compound & symmetry & case & method & remark & result \\
\hline
B4 zinc oxide & - & Mg_Zn–V_Zn center, charge 0, spin 1, about C1 symmetry, nucleus: Zn with 4 O at 1.94 to 2.01 Å, 2.01 Å from the atom with the most spin & HSE & the isotropic part lacks core polarization & zinc-67 hyperfine interaction along the principal axis of weakest coupling -8.39 MHz; ⁶⁷Zn principal hyperfine coupling constant (intermediate in magnitude) -8.87 MHz; ⁶⁷Zn principal hyperfine coupling constant (largest in magnitude) -11.4 MHz \\
GaMe3 adsorbed on amorphous Al2O3 with 7.2 OH per nm² & - & associative (non-dissociative) adsorption at 0.90 nm⁻² & r2SCAN+rVV10 & one small patch, and a learned potential made the glass; the surface is metastable, as it has a lower form; a bond of the surface opens & adsorption-induced deformation energy of the surface 0.17 eV; adsorbate strain energy (distortion/interaction analysis) 0.24 eV; adsorbate-slab interaction energy, excluding deformation energies -1.76 eV; Ec^nl contribution to E_ads -0.33 eV \\
reaction 13/15 Al3Ta(s) + TaI5(g) → 14/15 Ta2Al(s) + 5/3 AlI3(s) & - & - & rev-vdW-DF2 & this method missed its lab check, putting depositions too far uphill & reaction energy (electronic) -2.52 eV; thermodynamic driving force as ΔG of reaction at 200 °C, each gas at 1 bar -1.70 eV; thermodynamic driving force as ΔG of reaction at 300 °C, each gas at 1 bar -1.55 eV; thermodynamic driving force as ΔG of reaction at 400 °C, each gas at 1 bar -1.40 eV \\
amorphous Si3N4 with 4.3 NH2 and 4.3 NH per 100 Å² of surface & - & reaction Mo(CO)6 → Mo(CO)5* + CO at a full inhibitor layer of butanoic acid (bound by nPrCOOH + NH2* → C4H7O2* + NH3; 4.3 per nm²), less one molecule per cell,, 1.16 nm² slab cell, gas phase at 10 Pa & transition-state theory on rev-vdW-DF2//r2SCAN+rVV10 & not checked against measurements; an unconfirmed saddle; its edge-sharing tetrahedra may be unusually reactive; one patch of a glass that a learned potential made; the slab has a lower form; with estimated vibrations & log10 of the first-order rate constant for reaction of the adsorbed species, in s⁻¹, at 250 °C -5.3 \\
α-cristobalite SiO2(101) with 4.9 Si-H per nm² & - & etch step (*O)3SiH + HF(g) + NH3(g) → (*O)2SiHF + *OH + NH3(g) (HF breaking the Si-O back bond, with NH3 as the proton's relay), 1.63 nm² cell & HSE06-D3(BJ)//r2SCAN+rVV10 with a ωB97M-V cluster correction & r2SCAN+rVV10 missed its lab check on barriers; a higher saddle may lie on the way; the saddle covers only a later part of the step & intrinsic activation barrier (referenced to the adsorbed reactants) 0.56 eV; saddle-point energy relative to the separated-reactant asymptote -0.29 eV \\
wurtzite AlN with As on 8.33% of the anion sites & - & stress-free, Al48N44As4 cell & r2SCAN+rVV10 & - & mass per unit volume 3.445 g/cm³; effective polar phonon wavenumber perpendicular to c 634 cm-1; effective polar optical phonon frequency parallel to the c axis 560 cm-1 \\
gas-phase reaction WCl5 + Si(NH2)4 → W(NH2)Cl4 + SiCl(NH2)3 & - & second reactant: a molecular model of an amino group; surface modeled: silicon nitride & ωB97M-V//ωB97X-D3(BJ) & another of the model's groups binds in the highest saddle, which may lie too low & Eckart tunneling correction factor for the highest transition state at 100 °C 1; Eckart tunneling correction factor for the highest transition state at 200 °C 1; Eckart tunneling correction factor for the highest transition state at 300 °C 1; Eckart tunneling correction factor for the highest transition state at 400 °C 1 \\
clean (001) surface of silicon with 2×1 periodicity & - & reaction C2H4(g) → C2H4* (addition to dangling bonds; one C atom bonds to each site) at neighbouring atoms of two dimers in one row (bare Si and bare Si), slab model with a 2.36 nm² lateral cell & r2SCAN+rVV10 & not checked against measurements & energy of adsorption before reaction, with negative values for bound states -0.85 eV \\
Sc,Mo-codoped polar orthorhombic ZrO2 (Pca2₁) with 6.25% Sc and 3.12% Mo on the cation sites & - & zero stress, single Zr29Sc2MoO64 SQS, single domain, axis 1 ∥ long axis, axis 3 ∥ P (fluorite reference) & GGA-PBEsol & not checked against measurements & d33 -2.8 pm/V; d31 -4.4 pm/V; d32 -3.2 pm/V; d15 -4.2 pm/V; d24 9.9 pm/V; d33,f piezo coefficient of a clamped thin film (c-axis direction) -5.04 pm/V \\
Pd adatom on suspended single-layer 1H-MoS2 with a single Re_Mo substitution & - & - & rev-vdW-DF2 on r2SCAN+rVV10 geometries & not checked against measurements & ΔE‡ for passage through the sheet, relative to the landing site 4.63 eV \\
O on As's site with added H near the interface of Al2O3 on As-terminated In0.5Ga0.5As(001) & - & 4.4 Å into the In0.5Ga0.5As from interface 1, the upper As-terminated (001) face of In0.5Ga0.5As against Al2O3 & HSE & one site in one model; includes a wider rearrangement of the stack; not checked against measurements & binding energy (positive if bound) relative to interstitial H 9.1 Å into the In0.5Ga0.5As (Fermi level at the CBM of In0.5Ga0.5As) 1.46 eV \\
a 3-atom W cluster on bare tetragonal W2N(001), of the β-Mo2N type & - & lowest form found, unreacted with the surface & RPBE & the same calculation in r2SCAN+rVV10 missed its lab check; rests on an intact structure that is metastable against reacting with the surface; the surface is metastable, as it has a lower form & −E_form per atom of the adsorbed cluster, relative to isolated adatoms (positive = stable) 0.58 eV; detachment energy of one atom to an isolated adatom 1.37 eV; E_f/atom, referenced to the bulk metal 1.92 eV; average binding energy per atom of the supported cluster, free-atom reference (positive = bound) 5.74 eV \\
rutile TiO2 with 2 Hf for Ti in 8 formula units & - & one quasi-random cell, stress-free, space group P1 & r2SCAN+rVV10 & not checked against measurements & fractional contribution of oxygen to the valence band edge 0.98; CBM Ti fraction 0.92; CBM O fraction 0.06 \\
gas-phase dissociative ionization e⁻ + TiCl3(OEt) → TiCl3 + OEt⁺ (rearranged) + 2 e⁻ & - & - & ωB97M-V//ωB97X-D3(BJ) & not checked against measurements & thermochemical threshold Eth(0 K) 10.10 eV \\
gas-phase reaction Rh(C5Me5)(cod) + H2 → RhH(cod) + C5Me5H & - & cod: 1,5-cyclooctadiene & transition-state theory on r2SCAN-D4//PBE0-D3(BJ) & not checked against measurements; the saddle lies below the separated products; oxidative addition wasn't searched & log10 of the rate per molecule in s⁻¹ at a co-reactant partial pressure of 100 Pa and 200 °C -13.3; log10 of the rate per molecule in s⁻¹ at a co-reactant partial pressure of 100 Pa and 300 °C -10.4; log10 of the rate per molecule in s⁻¹ at a co-reactant partial pressure of 100 Pa and 400 °C -8.3 \\
m-ZrO2(-111) fluorinated to 18.0 F per nm² & - & reaction Zr* + 4 F* → Zr vacancy + ZrF4(g) at a top Zr atom (originally bonded to already come out onto the surface, 6.4 Å from its site, and has 6 F), rebuilt surface structure, A_cell = 1.33 nm² & HSE06-D3(BJ)//r2SCAN+rVV10 & not checked against measurements; the surface has many rebuilt forms, and lower ones may exist; the surface is metastable, as it has a lower form & E_des(etch product) 2.46 eV \\
beta-gallium oxide & No. 12 & F_O–V_Ga center, charge -1, spin 1/2, on the Ga site with 4 O at a mean 1.84 Å and the O site with 3 Ga at a mean 1.91 Å, about Cs symmetry, nucleus: O with 4 Ga at 1.88 to 2.10 Å, 2.73 Å from the atom with the most spin, mean of 2 alike & HSE & - & ¹⁷O isotropic hyperfine coupling constant -4.58 MHz; anisotropic ¹⁷O hyperfine coupling constant b (A∥ = a + 2b) -4.73 MHz; e²qQ/h for ¹⁷O -2.28 MHz; quadrupole asymmetry parameter 0.40; atomic spin population (Voronoi partitioning) 0.024 electrons; s contribution to the site's PAW-sphere spin magnetisation 0.001 electrons \\
gas-phase reaction GeH3Br → GeH3 + Br & - & - & ωB97M-V//PBE0-D3(BJ) & - & bond strength as the dissociation enthalpy at T = 298 K 331.9 kJ/mol; ΔG (298 K, 1 bar) 293 kJ/mol; ΔG (500 K, 1 bar) 267 kJ/mol; ΔG (700 K, 1 bar) 241 kJ/mol \\
t-phase HfO2 (space group P42/nmc) with 12.5 cation% Ti & - & epitaxially strained to the (001) plane of the polar phase at -2% biaxial strain, in its own lowest-energy orientation, single Hf28Ti4O64 SQS & r2SCAN+rVV10 & the tetragonal cell is distorted, and is tetragonal only on average & mass per unit volume 9.841 g/cm³; effective polar-mode frequency 250 cm-1 \\
gas-phase ion-pair formation e⁻ + Si(OH)(OEt)3 → Si(OEt)3⁺ + OH⁻ + e⁻ & - & - & PBE0-D3(BJ)//ωB97X-D3(BJ) & not checked against measurements & thermochemical threshold Eth(0 K) 9.94 eV \\
ethanol on the clean Cu(111) surface & - & associative (non-dissociative) adsorption at 1.14 nm⁻² & r2SCAN+rVV10 & this method missed its lab check & electronic adsorption energy ΔE_ads, exothermic negative -0.65 eV \\
Si0.5Ge0.5(100)-(2×1), with one H on each dimer atom, after adsorbing 19.6 O per nm² & - & 1.23 nm² cell & r2SCAN+rVV10 & a rebuilt layer, which a real surface needn't reach; one random arrangement of the alloy & average Bader charge before modification on lifted surface Si bonded to 3 added O 0.91 e; mean q_Bader(Si) after modification, lifted surface Si bonded to 3 added O atoms 3.22 e \\
dissociative (e,2e) reaction of gas-phase OsS2 leading to neutral OsS and the S⁺ ion & - & - & CCSD(T)//ωB97X-D3(BJ) & not checked against measurements; some of this molecule's thresholds have a large triples correction & thermochemical threshold Eth(0 K) 15.14 eV \\
wurtzite GaN with 25% Gd on the cation sublattice & - & zero pressure, one Ga36Gd12N48 SQS & HSE & not checked against measurements & piezoelectrically stiffened longitudinal sound velocity along the c axis 6.33 km/s \\